Within hybrid DFT (HSE06), InCs2I5 in I4mm, tetragonal is found to have a calculated smallest direct band-gap energy Eg,dir of 2.49 eV, a calculated band gap with SOC of 2.14 eV and a calculated smallest same-k valence-to-conduction gap with SOC of 2.18 eV. Within hybrid DFT (HSE06), C6H4Br2O in P21/c, monoclinic is found to have a calculated smallest direct band-gap energy Eg,dir of 4.76 eV and a calculated band gap with SOC of 4.62 eV. Within hybrid DFT (HSE06), potassium zirconium phosphate in R-3c, rhombohedral is found to have a calculated smallest direct band-gap energy Eg,dir of 6.32 eV and a calculated band gap with SOC of 6.28 eV. Within hybrid DFT (HSE06), C8H5F3N2 in P32, trigonal is found to have a calculated smallest direct band-gap energy Eg,dir of 4.17 eV and a calculated band gap with SOC of 4.17 eV. Within hybrid DFT (HSE06), BeRb2GeO4 in Fddd, orthorhombic is found to have a calculated smallest direct band-gap energy Eg,dir of 5.41 eV and a calculated band gap with SOC of 5.41 eV. potassium iodate in R3c, rhombohedral was studied in GW (G0W0@r²SCAN), where its calculated smallest direct band-gap energy Eg,dir equals 5.28 eV, its Z(VBM) equals 0.78, its quasiparticle renormalization factor Z at the CBM equals 0.82, its calculated band gap with SOC equals 5.06 eV and its calculated smallest same-k valence-to-conduction gap with SOC equals 5.06 eV. Experiment gives KIO3 (P1) an optical gap of 4.02 eV (single crystal, 298 K, optical absorption edge). Within hybrid DFT (HSE06), Ca2Sb2O5 in Pnma, orthorhombic is found to have a calculated smallest direct band-gap energy Eg,dir of 2.96 eV, a calculated band gap with SOC of 2.69 eV and a calculated smallest same-k valence-to-conduction gap with SOC of 2.96 eV. C15H9BrMnN3O3 in P-1, triclinic was studied in hybrid DFT (HSE06), where its calculated smallest direct band-gap energy Eg,dir equals 3.04 eV and its calculated band gap with SOC equals 2.97 eV. Within hybrid DFT (HSE06), Ga2I3 in P21/c, monoclinic is found to have a calculated smallest direct band-gap energy Eg,dir of 3.05 eV, a calculated band gap with SOC of 2.93 eV and a calculated smallest same-k valence-to-conduction gap with SOC of 2.97 eV. AgVCl5 in C2/c was studied in r²SCAN+U+rVV10, where its calculated smallest direct band-gap energy Eg,dir equals 0.66 eV. Within hybrid DFT (HSE06), CrCs3Se4 in Aem2, orthorhombic is found to have a calculated smallest direct band-gap energy Eg,dir of 0.71 eV. Within r²SCAN+U, UAgLi2Br8 in P-1, triclinic is found to have a calculated smallest direct band-gap energy Eg,dir of 0.85 eV and a calculated band gap with SOC of 0.80 eV. Within hybrid DFT (HSE06), TiV2O4 in Fd-3m is found to have a calculated smallest direct band-gap energy Eg,dir of 2.15 eV. KBaNbSe4 in P21/m was studied in hybrid DFT (HSE06), where its calculated smallest direct band-gap energy Eg,dir equals 2.47 eV and its calculated band gap with SOC equals 2.44 eV. Within hybrid DFT (HSE06), V7S8 in P3121, trigonal is found to have a calculated smallest direct band-gap energy Eg,dir of 1.00 eV. Within hybrid DFT (HSE06), Ga7Fe9O24 in P1, triclinic is found to have a calculated smallest direct band-gap energy Eg,dir of 3.36 eV.